DFT results

According to DD-PBE0 on HSE06 geometries, O-site F adjacent to a Zn monovacancy (FO–VZn) in wurtzite zinc oxide [P63mc] (charge 0, spin 1/2, about C1 symmetry, nucleus: Zn with 4 O at 1.93 to 2.01 Å, 2.01 Å from the atom with the most spin) (remark: the isotropic part lacks core polarization) has an isotropic hyperfine coupling constant of ⁶⁷Zn of -18.2 MHz and a ⁶⁷Zn anisotropic hyperfine constant b (A∥ = a + 2b) of 2.36 MHz.

According to HSE06, Ga-site Re (ReGa) in monoclinic InGaZnO4 (IGZO) [P2/m] (Ga and Zn ordered in rows, charge +3, spin 1/2, about Cs symmetry, nucleus: Zn with 4 O at 1.91 to 2.10 Å, 3.34 Å from the atom with the most spin, mean of 2 alike) (remark: the isotropic part lacks core polarization) has an isotropic hyperfine coupling constant of ⁶⁷Zn of 1.91 MHz and a ⁶⁷Zn anisotropic hyperfine constant b (A∥ = a + 2b) of 0.14 MHz.